Simulation summary

Calculations on polar orthorhombic (Pca21) ZrO2 with Al on 6.25% of the cation sites, Ge on 3.12% of the cation sites and compensating vacancies on 1.56% of the O sites (stress-free, one quasi-random Zr29Al2GeO63 cell, single domain, axis 1 the long one and 3 along the polarization as counted from fluorite) with r2SCAN (remark: not checked against measurements; the polar phase is strongly distorted) yield an elastic constant C11 of 277 GPa, an elastic constant C22 of 382 GPa, an elastic constant C33 of 391 GPa, an elastic constant C23 of 136 GPa, an elastic constant C13 of 88 GPa and an elastic constant C12 of 116 GPa.

With PBEsol, we obtain for wurtzite Al0.67Sc0.33N doped with 8.33% Y on the cation sites (single-domain (0001) epitaxial film, +1% biaxial strain, alloy modeled by one Al28Sc16Y4N48 SQS) (remark: not checked against measurements) an elastic constant C11 of 261 GPa, an elastic constant C12 of 145 GPa, an elastic constant C13 of 130 GPa, an elastic constant C33 of 151 GPa and an elastic constant C44 of 100 GPa.